## Cs2Cd2S3 (C2/m)
DFT-HSE06 results
total magnetic moment per atom: 0.00 μ_B/atom

## cubic Cr3IrN (Pm-3m, cubic)
DFT-r2SCAN results
total magnetic moment per atom: 0.34 μ_B/atom

## MgZn2Se3 (Cc)
HSEsol results
total magnetic moment per atom: 0.00 μ_B/atom

## trigonal Ga2Al4O9 (P-3c1, trigonal)
DFT-r2SCAN results
total magnetic moment per atom: 0.00 μ_B/atom

## SiSe (Pnma)
r2SCAN+D4 results
total magnetic moment per atom: 0.00 μ_B/atom

## cubic Hg3BeSe4 (P-43m, cubic)
DFT-r2SCAN results
total magnetic moment per atom: 0.00 μ_B/atom

## RbAu5 (P6/mmm)
DFT-r2SCAN results
total magnetic moment per atom: 0.00 μ_B/atom

## MgFeO(BO3) warwickite
r2SCAN+U results
total magnetic moment per atom: 0.00 μ_B/atom